Simulation summary

| Formula | Symmetry | System | Functional | Remark | Voronoi spin population of the atom [electrons] |
|---|---|---|---|---|---|
| diamond cubic Si | Fd-3m | Pt on Si's site next to interstitial F, charge 0, spin 1/2, about Cs symmetry, nucleus: Si with 4 Si at 2.34 to 2.37 Å, 4.02 Å from the atom with the most spin, mean of 2 alike | r2SCAN on HSE06 geometries | sensitive to the k-mesh | 0.023 |